When tetragonal Ba2MoTcO6 in P4/mmm is calculated with DFT (r2SCAN), the bulk modulus is 184 GPa.
When monoclinic Ca2Pd2O5 in P2_1/c is calculated with DFT (r2SCAN), the net moment is 0.00 μB/atom.
We ran DFT (r2SCAN) on hexagonal CoAuO2 (21-30) in P6_3/mmc (no spin) and found that its surface energy is 1.57 J/m2.
When Zr3RuB4 in Pmmm is calculated with DFT (r2SCAN), the volume is 12.1 Å³/atom.
We ran DFT (r2SCAN) on rhombohedral YMg3N3 in R-3m and found that its density is 3.65 g/cm³, its energy above competing phases is 279 meV/atom and its cohesive energy is 4.31 eV/atom.
We ran DFT (r2SCAN) on YNbF6 in P-1 and found that its density is 4.04 g/cm³, its energy above competing phases is 82 meV/atom and its cohesive energy is 5.70 eV/atom.
When Fe2MoO6 in P21/c is calculated with r2SCAN+U, the density is 4.73 g/cm³ and the energy above competing phases is 45 meV/atom.
When tetragonal Ba2Ru2ZnSb4 in P-42_1m is calculated with DFT (r2SCAN), the density is 6.57 g/cm³, the energy above competing phases is 145 meV/atom, the cohesive energy is 3.70 eV/atom and the states at Fermi level is 0.40 per eV per atom.
We ran DFT (r2SCAN) on cubic V3WFe8Ga4 (111) in Pm-3m and found that its surface energy is 2.49 J/m2.
When LiMgPdSn-type VCoRuSi (double counting: fixed, bands: pbesol, kelvin: 600) is calculated with PBEsol+DMFT at 600 K with a fixed double counting, the magnetic ions' share of the states at the poorer edge of the gap by DMFT, taken as 0 if there is no gap or a wide band sets it is 0.00 %.
When chalcopyrite lithium aluminum telluride is calculated with r2SCAN+rVV10, the volume is 29.7 Å³/atom.
When cubic ordered Cs0.5Li0.5Ge in Fd-3m is calculated with DFT (r2SCAN), the density is 3.78 g/cm³, the energy above competing phases is 8 meV/atom and the cohesive energy is 2.82 eV/atom.
When monoclinic MgTi3O4 in C2/m is calculated with r2SCAN+U, the volume is 10.8 Å³/atom.
We ran DFT (r2SCAN) on Au2RuO5 in P21/c and found that its largest atomic moment is 1.00 μB, its magnetisation is 0.00 T, its size of the spin polarisation at Fermi level is 0.00 % and its lead of parallel spins over the best other order is -67 meV per magnetic atom.
When TlSe-type TlInS2 in I4/mcm is calculated with DFT (r2SCAN), the net moment is 0.00 μB/atom.
We ran MS2 on rhombohedral ZrPt3 in R-3m and found that its energy of formation is -1.07 eV/atom. As measured, ZrPt3 (P63/mmc) has a formation enthalpy of -552 kJ/mol, or -1.43 eV/atom (298 K).